Calculations on an O vacancy holding one H (charge 0; as H on metal; the missing O was bonded to 3 In and 1 Ga; nearest metals Ga at 1.9 Å, In at 2.6 Å, In at 2.6 Å, In at 3.2 Å and Ga at 3.2 Å) in low-density amorphous InGaZnO4 (5.53 g/cm³) with r²SCAN (remark: not checked against measurements; a learned potential made the glass; this form is never the stable one in HSE06) yield a standard deviation of the whole ESR pattern from In, Ga and H hyperfine splittings of 461.3 mT, a standard deviation of the whole ESR pattern from In, Ga and H hyperfine splittings (without the nucleus that adds most) of 5.1 mT and a participation ratio of the spin (as a share of a cell of about 170 atoms) of 0.041.